Sr2Pd3Ge5 (space group Ibam, no. 72); r2SCAN; width of the hyperbolic region 0.00 eV; mean imaginary part of the interband dielectric function from 800 to 2500 nm 43
YCuGa (space group C2/m, no. 12); r2SCAN; width of the hyperbolic region 0.00 eV; mean imaginary part of the interband dielectric function from 800 to 2500 nm 35
Sc3Au2Zn (space group P4/mmm); r2SCAN; width of the hyperbolic region 0.00 eV; mean imaginary part of the interband dielectric function from 800 to 2500 nm 25
CuAl2 (space group I41/amd); r2SCAN; width of the hyperbolic region 0.00 eV; mean imaginary part of the interband dielectric function from 800 to 2500 nm 53